CH2C(O)CC(C)O/Mo(110) adsorption system / RPBE//rev-vdW-DF2 (remark: the same calculation in rev-vdW-DF2 missed its lab check) / E_form (ref. CH4(g), H2O(g), H2(g)): 6.98 eV
cyclo[CH(O)CHCHCHCH] surface species on ruthenium (10-11) / optB88-vdW//rev-vdW-DF2 (remark: the same calculation in rev-vdW-DF2 missed its lab check) / E_form (ref. H2O(g), CH4(g), H2(g)): 3.87 eV
oxygen vacancy (V_O) in low-density amorphous InGaZnO4 (ρ = 5.53 g/cm³), mean over sites, EF = E_CBM, vs. ½O2 / r2SCAN meta-GGA (remark: a learned potential made the glass; not checked against measurements) / energy of formation for charge state +2: 3.30 eV
P2/Ir(211) adsorption system / RPBE//rev-vdW-DF2 (remark: the same calculation in rev-vdW-DF2 missed its lab check; a pose with a barely broken bond is lower; some starts fell apart, so it may be short-lived) / ΔE_form (ref. PH3(g) and H2(g)): -3.13 eV
Mo/N-terminated β-Mo2N(001) with adsorbed CHCHCHCHCC / optB88-vdW//rev-vdW-DF2 (remark: the same calculation in rev-vdW-DF2 missed its lab check) / ΔE_form (ref. CH4(g) and H2(g)): 5.55 eV
atomic Al on Rh(211) / optB88-vdW//rev-vdW-DF2 (remark: the same calculation in rev-vdW-DF2 missed its lab check) / formation energy with respect to Al(s): -2.16 eV
an interstitial O2 molecule in amorphous In2O3, at a site beside a void where it rests at charge 0 as a triplet O2 molecule, with O bonded to no metal, and O bonded to no metal, Fermi level at the conduction band minimum, against O2 gas / HISS (remark: a learned potential made the glass; not checked against measurements, and a related check on crystals missed; without dispersion; one site in one model) / energy of formation for charge state 0: 0.84 eV / energy of formation for charge state -1: 0.76 eV
cyclo[CH(SiCl2)CHCHCHCH] adsorbed on Co/Si-terminated CoSi(100) / rev-vdW-DF2 (remark: this method missed its lab check) / E_form using HCl, SiH4, CH4 and H2 gases as references: 1.89 eV